{"compound": "TiNi3", "space_group": "P6_3/mmc", "method": "r2SCAN", "theoretical density [g cm⁻³]": 8.16, "formation energy ΔEcp relative to the most competing phases [meV/atom]": 15, "cohesive energy per atom [eV per atom]": 5.11, "N(EF) [per eV per atom]": 0.28}